Calculated properties

Formula; Case; Functional; Remark; Isotropic C-13 hyperfine coupling of the atom with the most spin (charge state -1) [MHz]
a Si vacancy near the interface of nitrided SiO2 on the polar faces of 4H-SiC; 6.4 Å into the 4H-SiC from interface 2, the C face, (000-1), of 4H-SiC against nitrided SiO2, at a site bonded to 4 C; HSE06; "one site in one model; this method missed its lab check"; 42.4